Task: estimate the HSE result for Cs2Bi2O5 (cesium bismuth oxide) [P1, triclinic].
Answer: calculated bandgap energy 2.63 eV

Q: What does DFT-LDA give for SrHg3F8 [Pm-3m]?
A: The calculated bandgap energy is 1.94 eV.

Q: What does DD-r2SCANH give for Rb2AuCuSe2 (rubidium gold copper selenide) [C2/m, monoclinic]?
A: The calculated bandgap energy is 3.11 eV.

Task: estimate the HSE result for corundum-type indium sulfide (+1% (10-10) biaxial strain).
Answer: calculated bandgap energy 1.34 eV
Experiment gives unstrained In2S3 (β, I41/amd) a band gap of 2.0 eV (direct).

Q: What does GGA-PBEsol give for Zn2HgS2Te [P3m1, trigonal]?
A: The calculated bandgap energy is 0.00 eV.

Task: estimate the GGA-PBEsol result for Cr2Co [Fd-3m] (-1.5% biaxial strain in the (111) plane, other dimensions held).
Answer: calculated bandgap energy 0.00 eV

Q: What does DFT-LDA give for Sn2Li2AgCsS4 [Cm, monoclinic]?
A: The calculated bandgap energy is 1.28 eV.

Q: What does PBEsol+D3 give for In2TeSe [P1]?
A: The calculated bandgap energy is 0.55 eV.

Q: What does HSE give for SrCaAuSb (strontium calcium gold antimonide) [F-43m, cubic]?
A: The calculated bandgap energy is 0.70 eV.

Task: estimate the r²SCAN result for CuSrBaO2Se [I4/mmm, tetragonal] (+0.5% (001) biaxial strain).
Answer: calculated bandgap energy 0.00 eV

Task: estimate the PBE0 result for NaNCO [R3m, rhombohedral].
Answer: calculated bandgap energy 6.68 eV

Task: estimate the HSE result for stannite ZnCu2SiTe4 (+2.4% (100) biaxial strain).
Answer: calculated bandgap energy 1.01 eV
As measured, unstrained ZnCu2SiTe4 (stannite, I-42m) has a band gap of 1.47 eV (300 K, direct).

Q: What does HSE give for Al7NAs6 [R3m, rhombohedral]?
A: The calculated bandgap energy is 0.76 eV.

Q: What does revM06 give for Rb3CdH5 (rubidium cadmium hydride) [I4/mcm, tetragonal] (biaxially strained by +2.4% in the (001) plane, cell otherwise fixed)?
A: The calculated bandgap energy is 5.66 eV.

Task: estimate the TASK result for N2S3O [Cc, monoclinic] (P = 2 GPa).
Answer: calculated bandgap energy 2.44 eV

Q: What does HSE12s give for InAl5N6 (indium aluminum nitride) [P31m, trigonal]?
A: The calculated bandgap energy is 4.54 eV.